Simulation summary

With r2SCAN meta-GGA, we obtain for tetragonal SrCu₂Se₄ in I4₁/a, No. 88 (ε_biax = +2.4% in the (001) plane) a lattice constant a of 7.913 Å, a lattice constant c of 11.20 Å, a density of 5.026 g/cm³, a mean distance to the nearest neighbour of 2.468 Å, a shortest distance from Se to its first shell of neighbours of 2.348 Å and a longest distance from Se to its first shell of neighbours of 2.435 Å.